gaseous SnCl3(NiPr2), name: trichloro(diisopropylamido)tin; binary-encounter-Bethe (BEB) theory on Hartree-Fock orbitals with an ωB97M-V threshold (remark: not checked against measurements); total EI cross section (10 eV) 0.235 Å²; total EI cross section (12 eV) 0.547 Å²; total EI cross section (15 eV) 2.69 Å²; total EI cross section (20 eV) 9.32 Å²; total EI cross section (30 eV) 19.1 Å²; total EI cross section (50 eV) 27.4 Å²
gaseous Si(CF3)Cl2, name: dichloro(trifluoromethyl)silicon; binary-encounter-Bethe (BEB) theory on Hartree-Fock orbitals with an ωB97M-V threshold (remark: not checked against measurements); total EI cross section (10 eV) 0.0662 Å²; total EI cross section (12 eV) 0.256 Å²; total EI cross section (15 eV) 0.853 Å²; total EI cross section (20 eV) 2.99 Å²; total EI cross section (30 eV) 6.88 Å²; total EI cross section (50 eV) 10.7 Å²
gaseous Sb(iPr)Cl2, name: dichloro(isopropyl)antimony; binary-encounter-Bethe (BEB) theory on Hartree-Fock orbitals with an ωB97M-V threshold (remark: not checked against measurements); total EI cross section (10 eV) 0.159 Å²; total EI cross section (12 eV) 0.597 Å²; total EI cross section (15 eV) 2.48 Å²; total EI cross section (20 eV) 6.79 Å²; total EI cross section (30 eV) 12.7 Å²; total EI cross section (50 eV) 17.4 Å²
gaseous SiFI3, name: fluorotriiodosilane; binary-encounter-Bethe (BEB) theory on Hartree-Fock orbitals with an ωB97M-V threshold (remark: not checked against measurements); total EI cross section (10 eV) 0.0642 Å²; total EI cross section (12 eV) 1.32 Å²; total EI cross section (15 eV) 4.55 Å²; total EI cross section (20 eV) 9.06 Å²; total EI cross section (30 eV) 14.4 Å²; total EI cross section (50 eV) 17.7 Å²
gaseous ZrEtCl3, name: trichloro(ethyl)zirconium; binary-encounter-Bethe (BEB) theory on Hartree-Fock orbitals with an ωB97M-V threshold (remark: not checked against measurements; Hartree-Fock's electronic state may differ from DFT's); total EI cross section (10 eV) 0.0213 Å²; total EI cross section (12 eV) 0.294 Å²; total EI cross section (15 eV) 1.81 Å²; total EI cross section (20 eV) 6.29 Å²; total EI cross section (30 eV) 12.2 Å²; total EI cross section (50 eV) 17.0 Å²
gaseous PH2(NH2), name: aminophosphine; binary-encounter-Bethe (BEB) theory on Hartree-Fock orbitals with an ωB97M-V threshold (remark: not checked against measurements); total EI cross section (10 eV) 0.0258 Å²; total EI cross section (12 eV) 0.497 Å²; total EI cross section (15 eV) 1.33 Å²; total EI cross section (20 eV) 2.84 Å²; total EI cross section (30 eV) 4.98 Å²; total EI cross section (50 eV) 6.59 Å²
gaseous PhCOOH, name: benzoic acid; binary-encounter-Bethe (BEB) theory on Hartree-Fock orbitals with an ωB97M-V threshold (remark: not checked against measurements); total EI cross section (10 eV) 0.118 Å²; total EI cross section (12 eV) 0.750 Å²; total EI cross section (15 eV) 1.97 Å²; total EI cross section (20 eV) 4.82 Å²; total EI cross section (30 eV) 9.84 Å²; total EI cross section (50 eV) 14.6 Å²
gaseous In(OH), name: hydroxoindium; binary-encounter-Bethe (BEB) theory on Hartree-Fock orbitals with an ωB97M-V threshold (remark: not checked against measurements); total EI cross section (10 eV) 0.161 Å²; total EI cross section (12 eV) 0.554 Å²; total EI cross section (15 eV) 1.36 Å²; total EI cross section (20 eV) 2.56 Å²; total EI cross section (30 eV) 4.08 Å²; total EI cross section (50 eV) 5.58 Å²
gaseous HfCp(OH)3, name: (cyclopentadienyl)trihydroxohafnium; binary-encounter-Bethe (BEB) theory on Hartree-Fock orbitals with an ωB97M-V threshold (remark: not checked against measurements; Hartree-Fock's electronic state may differ from DFT's); total EI cross section (10 eV) 0.319 Å²; total EI cross section (12 eV) 1.01 Å²; total EI cross section (15 eV) 2.54 Å²; total EI cross section (20 eV) 6.34 Å²; total EI cross section (30 eV) 12.3 Å²; total EI cross section (50 eV) 17.7 Å²
gaseous TiCl2(OEt), name: dichloro(ethoxo)titanium; binary-encounter-Bethe (BEB) theory on Hartree-Fock orbitals with an ωB97M-V threshold (remark: not checked against measurements; Hartree-Fock's electronic state may differ from DFT's); total EI cross section (10 eV) 0.290 Å²; total EI cross section (12 eV) 0.682 Å²; total EI cross section (15 eV) 2.25 Å²; total EI cross section (20 eV) 5.92 Å²; total EI cross section (30 eV) 11.0 Å²; total EI cross section (50 eV) 15.3 Å²
gaseous CFClI, name: chlorofluoroiodomethyl radical; binary-encounter-Bethe (BEB) theory on Hartree-Fock orbitals with an ωB97M-V threshold (remark: not checked against measurements); total EI cross section (10 eV) 0.150 Å²; total EI cross section (12 eV) 0.652 Å²; total EI cross section (15 eV) 1.93 Å²; total EI cross section (20 eV) 4.16 Å²; total EI cross section (30 eV) 7.24 Å²; total EI cross section (50 eV) 9.69 Å²
gaseous C2F3Cl, name: chlorotrifluoroethylene; binary-encounter-Bethe (BEB) theory on Hartree-Fock orbitals with an ωB97M-V threshold (remark: not checked against measurements); total EI cross section (10 eV) 0.00411 Å²; total EI cross section (12 eV) 0.219 Å²; total EI cross section (15 eV) 0.628 Å²; total EI cross section (20 eV) 1.72 Å²; total EI cross section (30 eV) 4.23 Å²; total EI cross section (50 eV) 7.03 Å²
gaseous TiF3, name: titanium trifluoride; binary-encounter-Bethe (BEB) theory on Hartree-Fock orbitals with an ωB97M-V threshold (remark: not checked against measurements; Hartree-Fock's electronic state may differ from DFT's); total EI cross section (10 eV) 0.00383 Å²; total EI cross section (12 eV) 0.0660 Å²; total EI cross section (15 eV) 0.157 Å²; total EI cross section (20 eV) 0.677 Å²; total EI cross section (30 eV) 2.40 Å²; total EI cross section (50 eV) 4.27 Å²
gaseous Se(SH)2, name: bis(sulfanyl)selenium; binary-encounter-Bethe (BEB) theory on Hartree-Fock orbitals with an ωB97M-V threshold (remark: not checked against measurements); total EI cross section (10 eV) 0.133 Å²; total EI cross section (12 eV) 1.11 Å²; total EI cross section (15 eV) 2.88 Å²; total EI cross section (20 eV) 5.92 Å²; total EI cross section (30 eV) 9.50 Å²; total EI cross section (50 eV) 11.9 Å²
gaseous GeClI2, name: chlorodiiodogermyl radical; binary-encounter-Bethe (BEB) theory on Hartree-Fock orbitals with an ωB97M-V threshold (remark: not checked against measurements); total EI cross section (10 eV) 0.185 Å²; total EI cross section (12 eV) 1.28 Å²; total EI cross section (15 eV) 4.15 Å²; total EI cross section (20 eV) 8.43 Å²; total EI cross section (30 eV) 13.3 Å²; total EI cross section (50 eV) 16.2 Å²
gaseous GeClBr2, name: dibromochlorogermyl radical; binary-encounter-Bethe (BEB) theory on Hartree-Fock orbitals with an ωB97M-V threshold (remark: not checked against measurements); total EI cross section (10 eV) 0.0771 Å²; total EI cross section (12 eV) 0.350 Å²; total EI cross section (15 eV) 2.27 Å²; total EI cross section (20 eV) 5.89 Å²; total EI cross section (30 eV) 10.3 Å²; total EI cross section (50 eV) 13.3 Å²